Computed values

DFT (LDA) run on ZrTi2SnS8 in P2/m, No. 10 (remark: doubtful: it includes the strain energy of another functional's geometry) finished: E_form = -1.27 eV/atom
DFT-r2SCAN run on NaAlS2 in R-3m, No. 166 finished: E_form = -1.39 eV/atom